Calculated properties

At the DFT-r2SCAN level, cubic UNpFeIr intermetallic [F4̄3m] shows an imaginary part of the dielectric constant due to interband transitions at 0.5 eV of 40, an imaginary part of the dielectric constant due to interband transitions at 0.75 eV of 46, an imaginary part of the dielectric constant due to interband transitions at 1 eV of 53, an imaginary part of the dielectric constant due to interband transitions at 1.25 eV of 53, an imaginary part of the dielectric constant due to interband transitions at 1.5 eV of 55 and an imaginary part of the dielectric constant due to interband transitions at 2 eV of 44.

At the DFT-r2SCAN level, cubic NbPtCu₄ intermetallic [F4̄3m] shows an imaginary part of the dielectric constant due to interband transitions at 0.5 eV of 17, an imaginary part of the dielectric constant due to interband transitions at 0.75 eV of 42, an imaginary part of the dielectric constant due to interband transitions at 1 eV of 55, an imaginary part of the dielectric constant due to interband transitions at 1.25 eV of 35, an imaginary part of the dielectric constant due to interband transitions at 1.5 eV of 37 and an imaginary part of the dielectric constant due to interband transitions at 2 eV of 23.

According to DFT-r2SCAN, monoclinic titanium zinc carbide (Ti₃ZnC) [C2/m] has an imaginary part of the dielectric constant due to interband transitions at 3 eV of 13 and an imaginary part of the dielectric constant due to interband transitions at 5 eV of 8.2.

At the DFT-r2SCAN level, B2 ZrCo shows an imaginary part of the dielectric constant due to interband transitions at 0.5 eV of 16, an imaginary part of the dielectric constant due to interband transitions at 0.75 eV of 18, an imaginary part of the dielectric constant due to interband transitions at 1 eV of 16, an imaginary part of the dielectric constant due to interband transitions at 1.25 eV of 14, an imaginary part of the dielectric constant due to interband transitions at 1.5 eV of 14 and an imaginary part of the dielectric constant due to interband transitions at 2 eV of 16.

According to DFT-r2SCAN, NbAl [P4/mmm] has an imaginary part of the dielectric constant due to interband transitions at 3 eV of 16 and an imaginary part of the dielectric constant due to interband transitions at 5 eV of 7.7.

At the DFT-r2SCAN level, tetragonal LaAuGa₃ intermetallic [I4̄m2] shows an imaginary part of the dielectric constant due to interband transitions at 0.5 eV of 27, an imaginary part of the dielectric constant due to interband transitions at 0.75 eV of 35, an imaginary part of the dielectric constant due to interband transitions at 1 eV of 45, an imaginary part of the dielectric constant due to interband transitions at 1.25 eV of 32, an imaginary part of the dielectric constant due to interband transitions at 1.5 eV of 25 and an imaginary part of the dielectric constant due to interband transitions at 2 eV of 31.

According to DFT-r2SCAN, cubic La₄MgIn₁₂ intermetallic [Im3̄m] has an imaginary part of the dielectric constant due to interband transitions at 3 eV of 11 and an imaginary part of the dielectric constant due to interband transitions at 5 eV of 7.7.

At the DFT-r2SCAN level, hexagonal Y₃Mg₃RhAu₂ intermetallic [P6̄2m] shows an imaginary part of the dielectric constant due to interband transitions at 0.5 eV of 85, an imaginary part of the dielectric constant due to interband transitions at 0.75 eV of 65, an imaginary part of the dielectric constant due to interband transitions at 1 eV of 38, an imaginary part of the dielectric constant due to interband transitions at 1.25 eV of 19, an imaginary part of the dielectric constant due to interband transitions at 1.5 eV of 15 and an imaginary part of the dielectric constant due to interband transitions at 2 eV of 16.